First-principles data

We ran DFT-r2SCAN on the (111) surface of Zr6Sb2N [C2/m] and found that its surface energy is 1.71 J/m².